compound	system	method	remark	result
amorphous InGaZnO<sub>4</sub> with one O atom replaced by N	O site with d(O–Ga) = 2.02 Å and d(O–In) = 2.11, 2.16, 2.29 Å in the defect-free cell	DD-PBE0	a learned potential made the glass; not checked against measurements, and a related check on crystals missed; one site in one model	reaction energy ΔE for V_O (charge 0) + ½N<sub>2</sub> → filled site (charge -1) with E<sub>F</sub> at the conduction band minimum (negative if favourable) -0.18 eV; reaction energy ΔE for V_O (charge +2) + ½N<sub>2</sub> → filled site (charge -1) with E<sub>F</sub> at the conduction band minimum (negative if favourable) -0.29 eV
amorphous gallium zinc oxide (1:5 Ga:Zn) with one O replaced by F	O site with d(O–Ga) = 1.84 Å and d(O–Zn) = 1.96, 2.06, 2.15 Å in the defect-free cell	DD-PBE0	a learned potential made the glass; not checked against measurements; one site in one model	reaction energy ΔE for V_O (charge 0) + ½F<sub>2</sub> → filled site (charge +1) with E<sub>F</sub> at the conduction band minimum (negative if favourable) -3.45 eV; reaction energy ΔE for V_O (charge +2) + ½F<sub>2</sub> → filled site (charge +1) with E<sub>F</sub> at the conduction band minimum (negative if favourable) -6.05 eV
amorphous indium zinc oxide (2:1 In:Zn) with one O replaced by F	in place of an O atom that had three In nearest neighbors at 2.05, 2.11 and 2.13 Å	HISS	a learned potential made the glass; not checked against measurements; one site in one model	reaction energy ΔE for V_O (charge 0) + ½F<sub>2</sub> → filled site (charge +1) with E<sub>F</sub> at the conduction band minimum (negative if favourable) -4.52 eV; reaction energy ΔE for V_O (charge +2) + ½F<sub>2</sub> → filled site (charge +1) with E<sub>F</sub> at the conduction band minimum (negative if favourable) -4.53 eV
amorphous indium gallium oxide (2:1 In:Ga) with one O replaced by N	in place of an O atom that was bonded to two Ga (1.87, 1.89 Å) and two In (2.41, 2.47 Å)	DD-PBE0	a learned potential made the glass; not checked against measurements, and a related check on crystals missed; one site in one model	reaction energy ΔE for V_O (charge 0) + ½N<sub>2</sub> → filled site (charge -1) with E<sub>F</sub> at the conduction band minimum (negative if favourable) -1.28 eV; reaction energy ΔE for V_O (charge +2) + ½N<sub>2</sub> → filled site (charge -1) with E<sub>F</sub> at the conduction band minimum (negative if favourable) -1.36 eV
substitutional F at the O site in a-InGaZnO with In:Ga:Zn = 10:1:1	O site, original bond lengths 1.97 Å (Zn), 2.13 Å (In), 2.15 Å (Ga), 2.21 Å (In)	DD-PBE0	a learned potential made the glass; not checked against measurements; one site in one model	reaction energy ΔE for V_O (charge +2) + ½F<sub>2</sub> → filled site (charge +1) with E<sub>F</sub> at the conduction band minimum (negative if favourable) -4.34 eV
substitutional F at the O site in a-InGaZnO with In:Ga:Zn = 3:1:1	oxygen position formerly bound to one gallium (1.83 Å) and two indium atoms (2.07, 2.20 Å)	HSE06	a learned potential made the glass; not checked against measurements; one site in one model	reaction energy ΔE for V_O (charge 0) + ½F<sub>2</sub> → filled site (charge +1) with E<sub>F</sub> at the conduction band minimum (negative if favourable) -3.91 eV; reaction energy ΔE for V_O (charge +2) + ½F<sub>2</sub> → filled site (charge +1) with E<sub>F</sub> at the conduction band minimum (negative if favourable) -4.05 eV
amorphous indium gallium oxide (3:1 In:Ga) with one O replaced by F	in place of an O atom that had three In nearest neighbors at 2.14, 2.19 and 2.28 Å	HSE06	a learned potential made the glass; not checked against measurements; one site in one model	reaction energy ΔE for V_O (charge 0) + ½F<sub>2</sub> → filled site (charge +1) with E<sub>F</sub> at the conduction band minimum (negative if favourable) -4.88 eV; reaction energy ΔE for V_O (charge +2) + ½F<sub>2</sub> → filled site (charge +1) with E<sub>F</sub> at the conduction band minimum (negative if favourable) -4.56 eV